Calculated properties

We ran DFT (r2SCAN) on Mg₅Eu₃Si₅ in Pnma and found that its average QTAIM atomic volume of Eu is 21.6 Å3, its average QTAIM atomic volume of Mg is 7.1 Å3 and its average QTAIM atomic volume of Si is 37.3 Å3.
We ran hybrid DFT (HSE06) on Co₂Y₅O₁₂ in P1 and found that its computed bandgap energy is 1.79 eV.
When AuY₇Se₅ in Cmcm is calculated with r2SCAN+rVV10, the mean atomic volume is 24.8 A^3/atom.
When Ti₄ScBa₅O₁₅ in Cm is calculated with DFT (r2SCAN), the product of resistivity and electron mean free path along the least favourable axis is 126 ×10⁻¹⁶ Ω m² and the spin polarization of the current is -94 %.